| Crystal | Case | Method | Remark | Result |
|---|---|---|---|---|
| the reaction AlH(CH2CHCH2)* → AlH* + CH2CHCH2* on Al-terminated NiAl(100) | - | rev-vdW-DF2 | this method missed its lab check; no saddle, as the path falls straight to the products | activation energy along the proposed path, from the adsorbed reactant 0.04 eV |
| antipolar o-Hf0.25Zr0.75O2 (Pbca) with 12.5% La cation substitution compensated by 3.12% vacancies on the O sublattice | zero pressure, one Zr21Hf7La4O62 SQS | r²SCAN+rVV10 | - | cell volume per cation 34.84 Å^3 |
| m-ZrO2 | La_Zr-N_O pair, charge -1, spin 1/2, on the O site with 4 Zr at a mean 2.21 Å, about C1 symmetry, nucleus: Zr with 6 O at 2.06 to 2.26 Å and 1 N at 2.28 Å, 2.28 Å from the atom with the most spin | r²SCAN on HSE06 geometries | this charge is never the stable one; the isotropic part lacks core polarization; in a test radical the isotropic part was over 25% off the all-electron value | ⁹¹Zr anisotropic hyperfine coupling constant b (A∥ = a + 2b) 0.83 MHz |
| V_O near the GeO2/Ge(001) interface | 2.7 Å from interface 1 in a-GeO2, coordinated by 2 Ge | HISS | one site in one model; includes a wider rearrangement of the stack; its rebonding leaves an atom further out short of a bond; not converged with the cell's size; the same calculation in HSE06 missed its lab check | defect level (0/-2) above EV of germanium 0.88 eV |